Computed values

hybrid DFT (HSE06) predicts that AuCoSe$_{2}$ [P6$_{3}$/mmc] (remark: doubtful) has a calculated band gap of 0.61 eV.
rSCAN gives VPt [Pm$\bar{3}$m] a net magnetic moment of 1.34 μB per atom.
DFT-PBEsol gives AgLu$_{2}$AsSe$_{2}$ [I$\bar{4}$m2] a volume of 28.9 Å³ per atom.
PET-MAD-S 1.6 (machine-learned potential) predicts that La2Sc2Sn2N [I4/mmm] (remark: without LO-TO splitting) has a highest zone-center phonon frequency of 317 cm⁻¹.